Formula & Space group & System & Method & Result \\
\hline
monoclinic ordered Si2.5Ge0.5N4 & Cc & - & r²SCAN & CBM effective mass 0.48 m_e \\
Co2PdNi2 & R-3m & +2% biaxial strain in the (0001) plane & r²SCAN & calculated E_gap 0.00 eV \\